Computed values

| formula | case | theory | remark | initial-state O 1s binding-energy shift from the perfect crystal (one atom 3.3 Å from the defect's centre) [eV] | initial-state O 1s binding-energy shift from the perfect crystal (one atom 3.5 Å from the defect's centre) [eV] | initial-state O 1s binding-energy shift from the perfect crystal (one atom 3.6 Å from the defect's centre) [eV] | initial-state O 1s binding-energy shift from the perfect crystal (one atom 3.8 Å from the defect's centre) [eV] | initial-state O 1s binding-energy shift from the perfect crystal (one atom 3.9 Å from the defect's centre) [eV] | initial-state O 1s binding-energy shift from the perfect crystal (one atom 4.3 Å from the defect's centre) [eV] |
|---|---|---|---|---|---|---|---|---|---|
| m-HfO₂ | Ba-Cu pair (Ba(Hf)–Cuᵢ), defect charge of -1 | r2SCAN meta-GGA | such values missed their lab check | 0.43 | -0.56 | -0.18 | -0.11 | -0.62 | -0.67 |